Calculated properties

ordered MoS0.5Se0.5Te (space group R3m), (0001) biaxial strain, ε = -2.4% by r2SCAN+rVV10 => cell volume per atom 21 A^3/atom
RuCu5 (space group Cmmm) by MACE-MPA-0 (machine-learned potential) => cell volume per atom 12 A^3/atom